{"compound": "orthorhombic ZrSrSe3", "space_group": "Pnma", "system": "(010) surface plane, 3.9 Å thick film", "method": "N12", "remark": "doubtful: it includes the strain energy of another functional's geometry", "surface energy γ [J/m^2]": 0.25}
{"compound": "Ir4PtAl5", "space_group": "P4/mmm", "system": "(110) surface, 4.1 Å film", "method": "DFT-r2SCAN", "surface energy γ [J/m^2]": 2.27}
{"compound": "orthorhombic GaBiO3", "space_group": "Pnma", "system": "(001) surface plane, 10.8 Å thick film", "method": "SevenNet-0 (machine-learned potential)", "remark": "doubtful: the cells may differ in a second way, such as a distortion that only some of them made, so their differences needn't come from the stated change", "surface energy γ [J/m^2]": 0.41}
{"compound": "tetragonal Al5CuCo4", "space_group": "P4/mmm", "system": "(110) surface plane, 8.0 Å thick film", "method": "r2SCAN+rVV10", "remark": "doubtful: it includes the strain energy of another functional's geometry", "surface energy γ [J/m^2]": 2.44}
{"compound": "V2CS", "space_group": "R-3m", "system": "(11-20) surface, 4.6 Å film", "method": "DFT-r2SCAN", "surface energy γ [J/m^2]": 2.01}
{"compound": "tetragonal Ir3HfSc2", "space_group": "P4/mmm", "system": "(110) surface plane, 4.4 Å thick film", "method": "DFT-PBEsol", "surface energy γ [J/m^2]": 1.88}
{"compound": "CaScTaIr2", "space_group": "I-4m2", "system": "(100) surface, 6.5 Å film", "method": "MS-B86bl", "remark": "doubtful: it includes the strain energy of another functional's geometry", "surface energy γ [J/m^2]": 1.62}
{"compound": "tetragonal Cu2RuTa", "space_group": "I4/mmm", "system": "(100) surface plane, 3.6 Å thick film", "method": "PET-MAD-S 1.6 (machine-learned potential)", "surface energy γ [J/m^2]": 2.21}
{"compound": "K2CaBr4", "space_group": "C2/m", "system": "(100) surface, 12.2 Å film", "method": "DFT-PBEsol", "surface energy γ [J/m^2]": 0.13}
{"compound": "cubic Zn2Ni6N", "space_group": "Fm-3m", "system": "(111) surface plane, 12.5 Å thick film", "method": "r2SCAN+rVV10", "remark": "doubtful: it includes the strain energy of another functional's geometry", "surface energy γ [J/m^2]": 2.19}
{"compound": "Rb2AgRhCl6", "space_group": "Fm-3m", "system": "(110) surface, 7.0 Å film", "method": "DFT-PBEsol", "surface energy γ [J/m^2]": 0.27}
{"compound": "tetragonal Ni2PdPtFe6", "space_group": "P4mm", "system": "(110) surface plane, 7.5 Å thick film", "method": "DFT-HSE06", "remark": "doubtful: it includes the strain energy of another functional's geometry", "surface energy γ [J/m^2]": 1.95}